Simulation summary

PBEsol run on cubic BaTiO3 (Pm-3m, no. 221), at 4.5 GPa (remark: doubtful) finished: hole eff. mass (directional harmonic avg.) = 1.085 m_0